Simulation summary

## ordered Ba0.5Sr0.5Li2 (Immm, no. 71)
DFT (r2SCAN) results
DOS within ~0.2 eV of EF: 0.703 states/eV per atom

## ZrTi2SiO8 (Cmmm, no. 65)
DFT (PBEsol) results
mean atomic volume: 10.3 Å^3/atom

## Hf2ZrS2Se4 (P3m1, no. 156)
DFT-LDA results
remark: doubtful: it includes the strain energy of another functional's geometry
E_form: -1.44 eV/atom

## Ag4SrSb2 (R-3m, no. 166)
PET-OMat-S (machine-learned potential) results
remark: without LO-TO splitting
highest optical phonon frequency at Γ: 134 cm⁻¹